Simulation summary

formula	system	theory	remark	desorption energy of the etch product [eV]
bare (-111) surface of monoclinic ZrO2	reaction Zr(SCH3)4* + 4 H* (on O) → Zr vacancy holding 4 H + Zr(SCH3)4(g) at a top Zr atom (originally bonded to 6 O), 1.33 nm^2 surface supercell	r2SCAN+rVV10	not checked against measurements; a state may be metastable	5.02
SnF4(001) facet	reaction Sn(OH)* + 3 F* → Sn vacancy + SnF3(OH)(g) at a top Sn atom (originally bonded to 6 F), 1.65 nm^2 surface supercell	RPBE//r2SCAN+rVV10	not checked against measurements	1.79
CuCl(110) facet	reaction Cu(py)2* + Cl* → Cu vacancy + CuCl(py)2(g) (py = pyridine) at a top Cu atom (originally bonded to 3 Cl), 1.60 nm^2 surface supercell	ωB97M-V//r2SCAN+rVV10	not checked against measurements; the whole slab distorted, so it may not be the real surface	2.41
five-coordinate site of ScF3(100)	reaction Sc(PEt3)* + 3 F* → Sc vacancy + ScF3(PEt3)(g) at a top Sc atom (originally bonded to 5 F), 1.62 nm^2 surface supercell	ωB97M-V//r2SCAN+rVV10	not checked against measurements; includes a rearrangement of the surface; the vacancy's form may be peculiar to r2SCAN+rVV10	5.86